DFT results

Calculations on monoclinic CdAl$_{4}$AsP$_{3}$S (Pm, monoclinic) with r2SCAN0 (remark: doubtful: it includes the strain energy of another functional's geometry) yield an energy of mixing ΔE$_{mix}$ (reference states: CdAl$_{4}$P$_{4}$S and CdAl$_{4}$As$_{4}$S, both in space group R3m) of 1.956 meV per atom.
With MACE-MPA-0 (machine-learned potential), we obtain for a neutral rhodium vacancy (next to 6 Ce and 3 Pb) in hexagonal CeRhPb (P$\bar{6}$2m, hexagonal) (27-atom cell, chemical potentials of the pure elements) a defect formation energy of 1.70 eV.
Calculations on monoclinic ordered CuSe$_{0.5}$S$_{0.5}$ (P2$_{1}$, monoclinic) with HSE12s yield a theoretical E$_{gap}$ of 0.00 eV.
Calculations on a (010) slab of monoclinic Ni$_{3}$Cu (C2/m, monoclinic) (3.7 Å thick layer) with r²SCAN yield a theoretical E$_{gap}$ of 0.00 eV.
With LDA, we obtain for phosphorus at the tellurium position (site 1 of 2) in monoclinic ordered CdSe$_{0.6}$Te$_{0.4}$ (Cm, monoclinic) (on 1 of 6 sublattice sites) a theoretical energy gap between occupied and unoccupied states of 0.000 eV.
Calculations on arsenic at the copper position in infinite-layer SrCuO$_{2}$ (P4/mmm, tetragonal) (on 1 of 8 sublattice sites) with r²SCAN (remark: doubtful) yield an energy of substitution of -0.36 eV.
With HSE06, we obtain for monoclinic Hg$_{4}$Zn$_{2}$Se$_{3}$Te$_{3}$ (Cm, monoclinic) a theoretical E$_{gap}$ of 0.00 eV.
Calculations on orthorhombic Ru$_{2}$Ni$_{3}$Al$_{3}$Si$_{2}$ (Amm2, orthorhombic) with r²SCAN (remark: doubtful: the cell and its end members may not have kept one structure) yield an energy of mixing ΔE$_{mix}$ (reference states: Ru$_{2}$Ni$_{3}$Al$_{5}$ and Ru$_{2}$Ni$_{3}$Si$_{5}$, both in space group Cmmm) of -76.31 meV per atom.
With TPSS, we obtain for cubic Mg$_{2}$Pb (Fm$\bar{3}$m, cubic) a DOS near E$_{F}$ (about ±0.4 eV) of 0.163 states/eV per atom.
With HSE06, we obtain for hafnium at the scandium position (6-fold site) in monoclinic Sc$_{2}$CoSiGe (C2/m, monoclinic) (on 1 of 12 sublattice sites) an energy of substitution of 0.28 eV.
With AM05, we obtain for manganese at the indium position (site 1 of 2) in orthorhombic InSb (Cmcm, orthorhombic) (16.7% Mn-doped) a DOS near E$_{F}$ (about ±0.4 eV) of 0.456 states/eV per atom, a spin polarization near the Fermi level of -7.21 %, a total magnetization of the cell of 4.594 μ_B and a max. atomic spin moment m$_{s}$ of 4.136 μ_B.
Calculations on zirconium at the gallium position (site 1 of 2) in 3R-GaSe (on 1 of 14 sublattice sites) with LDA yield a total magnetization of the cell of 1 μ_B and a max. atomic spin moment m$_{s}$ of 0.402 μ_B.